Calculated properties

Crystal & Symmetry & System & Functional & Remark & Result \\
\hline
ScGaAl4N6 & #8 & - & PBEsol & - & formation energy per atom -1.36 eV per atom \\
Pb3Ge2Sn & #156 & - & MACE-MPA-0 (machine-learned potential) & doubtful: it relaxed to a cell whose proportions differ from the given one's by over 8% & incompressibility 29 GPa \\
AgCu11Al4 & P-4m2 & +1% biaxial strain in the (001) plane & PBE & - & unit-cell edge length a 3.726 Å; unit-cell edge length c 15.06 Å; calculated density 7.263 g/cm³; ⟨dNN⟩ 2.617 Å; minimum first-shell coordination distance d_min of Cu 2.610 Å; largest Cu–ligand distance in the first coordination shell 2.750 Å \\
TaP & #187 & - & PW91+SOC & - & electronic DOS in a window of about ±0.2 eV centered on the Fermi energy 0.140 states/eV per atom \\
NiCu4Al5 & #12 & at the lattice parameters of AgCu4Al5 & LDA & - & electronic DOS in a window of about ±0.2 eV centered on the Fermi energy 0.257 states/eV per atom \\
HfTaSi2 & #65 & - & PBE & - & unit-cell edge length a 3.715 Å; lattice parameter b 4.730 Å; unit-cell edge length c 7.601 Å; calculated density 10.33 g/cm³; ⟨dNN⟩ 2.639 Å \\
ZrHf3Si4 & #47 & - & LDA & doubtful: it includes the strain energy of another functional's geometry & formation energy per atom -0.58 eV per atom \\
ZrPtS4 & P3m1 & - & LDA (VWN) & - & computed band gap 0.29 eV \\
Sr2RuHfO6 & I4/m & - & PBE & - & electronic DOS in a window of about ±0.2 eV centered on the Fermi energy 0.277 states/eV per atom; spin polarization near the Fermi level -98.71 %; largest atomic spin magnetic moment 1.462 Bohr magnetons \\
InGaSb2 & #156 & - & PET-OMat-S (machine-learned potential) & - & formation energy per atom -0.10 eV per atom \\
NaLi2H3 & #164 & under uniaxial strain of -2% in the [11-20] direction & MACE-MPA-0 (machine-learned potential) & - & atomic volume 9.9 Å³ per atom \\
CdZnSe2 & P3m1 & - & PET-OMAD-S (machine-learned potential) & - & Hill-averaged shear modulus GH 19.37 GPa; Hill Young's modulus EH 52.05 GPa; elastic constant C11 79.22 GPa; elastic constant C12 43.24 GPa; elastic constant C13 38.31 GPa; elastic constant C33 102.8 GPa \\
RuNbO4 & #65 & under uniaxial strain of +1.6% in the [100] direction & rSCAN & - & electronic DOS in a window of about ±0.2 eV centered on the Fermi energy 0.378 states/eV per atom; spin polarization near the Fermi level -68.48 %; largest atomic spin magnetic moment 1.023 Bohr magnetons \\
PbSi2N4 & #11 & - & SCAN & - & average electron effective mass 0.40 m₀ \\
NaAg2 & #227 & - & vdW-DF-cx & - & formation energy per atom -0.04 eV per atom \\
RbPb2PBr2 & #187 & - & PET-MAD-S 1.6 (machine-learned potential) & - & Hill-averaged shear modulus GH 14.35 GPa; Hill Young's modulus EH 37.13 GPa; elastic constant C11 41.55 GPa; elastic constant C12 22.69 GPa; elastic constant C13 21.22 GPa; elastic constant C33 59.61 GPa \\